DFT results

Within r2SCAN, V substituting for Co in Heusler TiCo2Al (Fm-3m) (1 in 16) (remark: doubtful) is found to have a ΔE_sub of 1.0 eV.

An arsenic-on-tin substitution (6-fold site) in F8 Sn3 (P2_1/c, #14) (1 in 12) was studied in HSE06, where its computed energy gap between occupied and unoccupied states equals 1.572 eV and its M_tot per cell equals 1 μ_B.

A gold-on-silicon substitution in A15 Nb3Si (Pm-3n, #223) (1 in 8) was studied in PBEsol, where its ΔE_sub equals 1.1 eV.

The (100) facet of Mo2 N3 Ti2 (I4/mmm, #139) (8.4 Å film) was studied in r2SCAN, where its surface formation energy equals 1.8 J/m².

A neutral titanium vacancy defect in Ba1 Li2 O4 Ti1 (I-42m, #121) (32-atom cell, from the pure elements) was studied in HSE06 (remark: doubtful: it includes the strain energy of another functional's geometry), where its defect formation energy equals 15.4 eV.

Within SCAN, a bismuth-on-molybdenum substitution in Mo1 P1 (P3m1, #156) (1 in 18) (remark: doubtful: it includes the strain energy of another functional's geometry) is found to have a ΔE_sub of 6.3 eV.

The (010) facet of Co1 Ni3 Pt2 (Cm, #8) (3.9 Å film) was studied in PBEsol, where its magnetic moment per atom equals 0.9 μ_B/atom.

Within PBEsol, a thin (0001)-oriented layer of In3 Pt2 (about 11 Å thick, with Ga for the outermost In) is found to have a mean nearest-neighbour distance of 2.698 Å, a z_max − z_min of the atomic positions of 8.912 Å and a shortest interatomic distance between a substituted site and the remainder of the film of 2.653 Å.

Within vdW-DF, the (11-20) facet of Zr2PbC MAX phase (8.4 Å film) is found to have an electronic DOS in a window of about ±0.2 eV centered on the Fermi energy of 0.515 states/eV per atom.

Within HSE06, a (110) film of Nb4Mo (about 10 Å thick ({310} on the underlying cubic axes), with W for the outermost Nb) is found to have a work function of 4.1 eV.

Within r2SCAN+D3(BJ), the (10-10) facet of B6 Nb2 Sc1 (P6/mmm, #191) (9.3 Å film) is found to have a computed E_g of 0.0 eV.

A neutral Si-on-Ga antisite in BaCaGa2Si2 (P63/mmc) (36-atom cell, from the pure elements) was studied in vdW-DF3-opt2 (remark: doubtful: it includes the strain energy of another functional's geometry), where its defect formation energy equals 0.3 eV.